DFT results

Cs₂TlMnCl₆ [P4/mmm, No. 123]; r²SCAN+rVV10; E_form -1.81 eV atom⁻¹
SnMoN [Pnma, No. 62]; r²SCAN+rVV10; E_form 0.07 eV atom⁻¹
GeSiSe₄ [P2₁, No. 4]; r²SCAN+rVV10; E_form -0.40 eV atom⁻¹
SrPtSe₂ [C2/m, No. 12]; r2SCAN meta-GGA; E_form -1.23 eV atom⁻¹
CaHf₂TaO₆ [Immm, No. 71]; r²SCANh; E_form -3.46 eV atom⁻¹
La₅YGe₄ [Cc, No. 9]; r2SCAN meta-GGA; E_form -0.87 eV atom⁻¹
B₄AsP₃ [P4̄3m, No. 215]; r²SCAN+rVV10; E_form -0.39 eV atom⁻¹
Ba2HfReN5 [I4/mmm]; r2SCAN meta-GGA; E_form -1.17 eV atom⁻¹
La5Sb4P [C2/m]; r²SCAN+rVV10; E_form -1.55 eV atom⁻¹
AgHg₂InSe₄ [I4̄2m, No. 121]; r²SCAN+rVV10; E_form -0.36 eV atom⁻¹
Li₇TaMo₄Tc₃O₂₄ [R3, No. 146]; r²SCAN+U; E_form -2.13 eV atom⁻¹
niobium monoselenide (NbSe) [P2₁/m, No. 11]; r²SCAN+rVV10; E_form -0.85 eV atom⁻¹